Within non-spin-polarized r2SCAN+rVV10//rev-vdW-DF2, CCHCHCHC* → CCHCHCC* + H* on IrAl(110) (remark: the same calculation in rev-vdW-DF2 missed its lab check; these minima needn't be the lowest) is found to have a forward activation energy from the local minimum immediately preceding the transition state of 0.856 eV and an Ea,rev from the local minimum directly following the TS of 0.677 eV.

Within non-spin-polarized r2SCAN+rVV10//rev-vdW-DF2, CH3CH* → CH3C* + H* on Al3Ta(110) (remark: the same calculation in rev-vdW-DF2 missed its lab check; these minima needn't be the lowest) is found to have a forward activation energy from the local minimum immediately preceding the transition state of 0.573 eV and an Ea,rev from the local minimum directly following the TS of 0.198 eV.

the elementary step CNH* + * → NH* + C* on Ru(10-11) was studied in non-spin-polarized r2SCAN+rVV10//rev-vdW-DF2 (remark: the same calculation in rev-vdW-DF2 missed its lab check; these minima needn't be the lowest), where its forward activation energy from the local minimum immediately preceding the transition state equals 0.637 eV and its Ea,rev from the local minimum directly following the TS equals 1.016 eV.

CHCHO(a) → HCO(a) + CH(a) on the molybdenum (111) surface was studied in non-spin-polarized r2SCAN+rVV10//rev-vdW-DF2 (remark: the same calculation in rev-vdW-DF2 missed its lab check; these minima needn't be the lowest), where its forward activation energy from the local minimum immediately preceding the transition state equals 0.519 eV and its Ea,rev from the local minimum directly following the TS equals 0.402 eV.

SiCH3* → CH3* + Si* on NiSi2(111) was studied in non-spin-polarized r2SCAN+rVV10//rev-vdW-DF2 in VASP (remark: the same calculation in rev-vdW-DF2 missed its lab check; these minima needn't be the lowest), where its forward activation energy from the local minimum immediately preceding the transition state equals 1.016 eV and its Ea,rev from the local minimum directly following the TS equals 0.866 eV.

Within non-spin-polarized r2SCAN+rVV10//rev-vdW-DF2 in VASP, Ti(NH)F4* → Ti(NH)F3* + F* on TiN(100) (remark: the same calculation in rev-vdW-DF2 missed its lab check; these minima needn't be the lowest) is found to have a forward activation energy from the local minimum immediately preceding the transition state of 1.335 eV and an Ea,rev from the local minimum directly following the TS of 0.796 eV.

Within non-spin-polarized r2SCAN+rVV10//rev-vdW-DF2 in VASP, the reaction CO2* → CO* + O* on Ir(211) (remark: the same calculation in rev-vdW-DF2 missed its lab check; these minima needn't be the lowest) is found to have a forward activation energy from the local minimum immediately preceding the transition state of 0.112 eV and an Ea,rev from the local minimum directly following the TS of 1.293 eV.

the reaction AlH(CH3)F* → Al(CH3)F* + H* on Al3Ti(110) was studied in non-spin-polarized r2SCAN+rVV10//rev-vdW-DF2 (remark: the same calculation in rev-vdW-DF2 missed its lab check; these minima needn't be the lowest), where its forward activation energy from the local minimum immediately preceding the transition state equals 0.387 eV and its Ea,rev from the local minimum directly following the TS equals 0.119 eV.

the reaction RuH(PF3)2* → Ru(PF3)2* + H* on CsCl-type RuSi(110) was studied in non-spin-polarized r2SCAN+rVV10//rev-vdW-DF2 in VASP (remark: the same calculation in rev-vdW-DF2 missed its lab check; these minima needn't be the lowest), where its forward activation energy from the local minimum immediately preceding the transition state equals 0.666 eV and its Ea,rev from the local minimum directly following the TS equals 0.019 eV.

Within non-spin-polarized r2SCAN+rVV10//rev-vdW-DF2, the reaction CH3CHCH* → CH2CHCH* + H* on Cu(111) (remark: the same calculation in rev-vdW-DF2 missed its lab check; these minima needn't be the lowest) is found to have a forward activation energy from the local minimum immediately preceding the transition state of 0.982 eV and an Ea,rev from the local minimum directly following the TS of 0.680 eV.

Within non-spin-polarized r2SCAN+rVV10//rev-vdW-DF2 in VASP, the reaction HCl* → Cl* + H* on hexagonal MoSi2(10-11) (remark: the same calculation in rev-vdW-DF2 missed its lab check; these minima needn't be the lowest) is found to have a forward activation energy from the local minimum immediately preceding the transition state of 0.211 eV and an Ea,rev from the local minimum directly following the TS of 1.574 eV.

Within non-spin-polarized r2SCAN+rVV10//rev-vdW-DF2, the reaction CHNH* → CNH* + H* on δ-Ni2Si(100) (remark: the same calculation in rev-vdW-DF2 missed its lab check; these minima needn't be the lowest) is found to have a forward activation energy from the local minimum immediately preceding the transition state of 0.055 eV and an Ea,rev from the local minimum directly following the TS of 0.374 eV.

*C2H5 + *O → *C2H4 + *OH on Rh(211) was studied in non-spin-polarized r2SCAN+rVV10//rev-vdW-DF2 (remark: the same calculation in rev-vdW-DF2 missed its lab check; these minima needn't be the lowest), where its forward activation energy from the local minimum immediately preceding the transition state equals 0.866 eV and its Ea,rev from the local minimum directly following the TS equals 1.020 eV.

Al(C2H5)Cl2* → Al(C2H5)Cl* + Cl* on RuAl(100) was studied in non-spin-polarized r2SCAN+rVV10//rev-vdW-DF2 in VASP (remark: the same calculation in rev-vdW-DF2 missed its lab check; these minima needn't be the lowest), where its forward activation energy from the local minimum immediately preceding the transition state equals 0.652 eV and its Ea,rev from the local minimum directly following the TS equals 0.056 eV.

Within non-spin-polarized r2SCAN+rVV10//rev-vdW-DF2 in VASP, the surface reaction CH2CO(ads) → CH2(ads) + CO(ads) on CoSi2(111) (remark: the same calculation in rev-vdW-DF2 missed its lab check; these minima needn't be the lowest) is found to have a forward activation energy from the local minimum immediately preceding the transition state of 0.472 eV and an Ea,rev from the local minimum directly following the TS of 1.249 eV.

Within non-spin-polarized r2SCAN+rVV10//rev-vdW-DF2, CH3CH2CH3* → CH3CH2CH2* + H* on NbSi2(10-12) (remark: the same calculation in rev-vdW-DF2 missed its lab check; these minima needn't be the lowest) is found to have a forward activation energy from the local minimum immediately preceding the transition state of 1.226 eV and an Ea,rev from the local minimum directly following the TS of 1.026 eV.